Simulation summary

gas-phase reaction Hf(MeCp)2(CH3)2 + cyclo[OSiH2OSiH2OSiH2] → Hf(OSiH2OSiH2OSiH2CH3)(MeCp)2(CH3), second reactant: a molecular model of a siloxane ring of three Si; surface modeled: silica by ωB97X-D3(BJ) => Hirshfeld charge on the Hf in the product 0.58 e, Hirshfeld charge on the Si at the reaction site in the product 0.42 e
gas-phase reaction Hf(CH3O)3Cp + cyclo[NHSiH2NHSiH2] → Hf(NHSiH2NHSiH2(cyclo[CHCHCHCHCH]))(CH3O)3, second reactant: a molecular model of a silazane ring of two Si; surface modeled: silicon nitride by ωB97X-D3(BJ) (remark: the new group bends back onto the metal, which a surface may not allow) => Hirshfeld charge on the Hf in the product 0.79 e, Hirshfeld charge on the Si at the reaction site in the product 0.38 e
the gas-phase reaction Hf(CH3O)3Cp + cyclo[OSiH2OSiH2OSiH2] → Hf(OSiH2OSiH2OSiH2(cyclo[CHCHCHCHCH]))(CH3O)3, second reactant: a molecular model of a siloxane ring of three Si; surface modeled: silica by ωB97X-D3(BJ) (remark: the new group bends back onto the metal, which a surface may not allow) => Hirshfeld charge on the Hf in the product 0.83 e, Hirshfeld charge on the Si at the reaction site in the product 0.39 e
gas-phase reaction HfCl4 + SiH3OSiOSiH3 → Hf(SiCl(OSiH3)2)Cl3, second reactant: a molecular model of a twofold Si, which is a silylene; surface modeled: silica by ωB97X-D3(BJ) => Hirshfeld charge on the Hf in the product 0.60 e, Hirshfeld charge on the Si at the reaction site in the product 0.33 e